First-principles data

Task: estimate the HSE06 hybrid DFT result for SrRu2P2 [I4/mmm] (r2SCAN structure).
Answer: (ρ₀λ)_a, constant mean free path 21.8 ×10⁻¹⁶ Ω m², c-axis ρ₀λ figure of merit in the constant-mean-free-path approximation 24.3 ×10⁻¹⁶ Ω m² and product of bulk resistivity and electron mean free path ρ_0λ (constant λ, conductivity averaged over directions) 22.6 ×10⁻¹⁶ Ω m²

Task: estimate the HSE06 on r²SCAN geometries result for an O atom (bonded to 1 In, 1 Ga and 1 Zn; 2.71 Å from the defect) at an O vacancy (charge +2; the missing O was bonded to 1 In, 1 Ga and 1 Zn; nearest metals Zn at 2.3 Å, In at 3.3 Å, Ga at 3.3 Å and In at 3.6 Å) in low-density a-InGaZnO4 model with ρ = 4.75 g·cm⁻³ (remark: such values missed their lab check; a learned potential made the glass).
Answer: ¹⁷O NMR quadrupolar coupling parameter C_Q 5.16 MHz